DFT results

## Rb2SiTe5 in No. 140
DFT-HSE06 results
calculated least direct gap: 1.32 eV
calculated band gap with spin-orbit coupling: 1.10 eV

## OsSbTe in P21/c
DFT-HSE06 results
calculated least direct gap: 1.97 eV
calculated band gap with spin-orbit coupling: 1.50 eV

## Al2Ca4Si2O11 in No. 5
DFT-HSE06 results
calculated least direct gap: 6.57 eV

## Ga2Si2O7 in No. 15
DFT-HSE06 results
calculated least direct gap: 5.94 eV
calculated band gap with spin-orbit coupling: 5.94 eV

## MgCd2Te3 in I-4m2
DFT-HSE06 results
calculated least direct gap: 2.09 eV
calculated band gap with spin-orbit coupling: 1.80 eV

## Zr3WN6 in Iba2
DFT-HSE06 results
calculated least direct gap: 2.42 eV
calculated band gap with spin-orbit coupling: 2.39 eV

## GaZn2O2N in No. 186
DFT-HSE06 results
calculated least direct gap: 2.46 eV
density: 5.82 g/cm³

## V3Ca5O13 in No. 176
DFT-HSE06 results
calculated least direct gap: 3.45 eV

## Cu2MoO4 in Fddd
DFT-HSE06 results
calculated least direct gap: 2.55 eV

## In2HgCu2S5 in No. 20
DFT-HSE06 results
calculated least direct gap: 0.94 eV
calculated band gap with spin-orbit coupling: 0.94 eV

## Bi2BaS4 in No. 174
DFT-HSE06 results
calculated least direct gap: 1.86 eV
calculated band gap with spin-orbit coupling: 1.29 eV

## Ga2CuAsTe2 in No. 9
DFT-HSE06 results
calculated least direct gap: 1.07 eV
calculated band gap with spin-orbit coupling: 0.88 eV
density: 5.66 g/cm³
energy above competing phases: 36 meV/atom